Computed values

r2SCAN+D3(BJ) run on ordered Hf₀.₅Zr₀.₅SnS₄ in Pm, monoclinic finished: formation energy per atom = -1.20 eV atom⁻¹
r²SCAN run on InN, (11-20) film, about 7 Å thick, with Ga for the outermost In finished: IP = 5.90 eV
GGA-PBE run on MoN(101̄0) in P6₃/mmc, hexagonal, 4.9 Å slab finished: electronic density of states near the Fermi level (within about 0.2 eV) = 0.508 states/eV per atom
HSE03 run on Sn2S3Se in Pmc21 finished: calculated Eg = 1.25 eV